Compound & Space group & System & Method & Remark & Defect formation energy [eV] \\
\hline
hexagonal ordered W$_{0.5}$Mo$_{0.5}$Te$_2$ & P$\bar{6}$m2 & neutral interstitial H atom (H$_\text{i}$), 24-atom supercell, elemental reference states & PET-MAD-S 1.6 (machine-learned potential) & doubtful: it includes the strain energy of another functional's geometry & 0.4 \\